DFT results

Within WC, Zn₂Hf₃ (110) (P4/mmm) (film thickness 4.6 Å) is found to have a work function Φ of 3.67 eV. A two-dimensional crystal of ReMoSe₄ (Cm) (2 ML) was studied in r2SCAN+D3(BJ), where its work function Φ equals 4.32 eV.